DFT results

| compound | symmetry | method | result |
|---|---|---|---|
| hexagonal BS2W2 | P63/mmc, No. 194 | r2SCAN meta-GGA | magnetic moment 0.00 μB/atom |
| hexagonal Au3Mg2O6Pa | P63/mcm, No. 193 | the study of doping limits (r2SCAN, against HSE06's band edges) | E_pin(p-type) − E_VBM -1.16 eV; n-type Fermi-level limit below EC 1.82 eV |